crystal & system & method & Wiberg bond order from Ce to Cl & lowest Wiberg bond order from Ce to water & highest Wiberg bond order from Ce to water \\
\hline
aqueous [CeCl(H2O)7]³⁺ & square antiprismatic, singlet & ωB97M-V/SMD//B3LYP-D4 with no outer waters & 1.13 & 0.43 & 0.47 \\